Within RPBE ΔSCF on r2SCAN+rVV10 geometries, a surface Ti atom (bonded to 5 N, and to N of the adsorbate; 0.1 Å above the adsorbate-free surface's top heavy atom) beside the adsorbed product of the step HfCp(NMe2)3 → Hf(C5H5)(NMe2)2* + NMe2* on pristine TiN(100) (adsorbate coverage of 0.86 per nm²) (remark: its lab check passed, but had no case like this; the program warned about the relaxation's electronic state; the product may have lower forms) is found to have a core-level Ti 2p3/2 binding-energy shift (relative to the substrate's own line) of 0.41 eV.

A surface Ti atom (bonded to 8 Si, and to Cl and Ta of the adsorbate; level with the adsorbate-free surface's top heavy atom; one of 2 alike) beside reacted TaCl5 (split into Cl4Ta (on Si and Ti) and Cl (on Ti)) on clean C54 TiSi2(001) surface (adsorbate coverage of 0.64 per nm²) was studied in RPBE ΔSCF on r2SCAN+rVV10 geometries (remark: its lab check passed, but had no case like this; the thin slab distorts; the surface is metastable, as it has a lower form; other products may be lower), where its core-level Ti 2p3/2 binding-energy shift (relative to the substrate's own line) equals 0.60 eV.

Within PBEsol ΔSCF on r2SCAN+rVV10 geometries, a surface Ti atom (bonded to 6 O; 2.3 Å below the surface's top heavy atom) of chlorinated rutile TiO2(110), with 2.6 terminal Cl and 2.6 bridging Cl per nm² (remark: its lab check passed, but had no case like this; the substrate's Ti line converged slowly; less sure for a transition metal in a compound) is found to have a core-level Ti 2p3/2 binding-energy shift (relative to the substrate's own line) of -0.38 eV.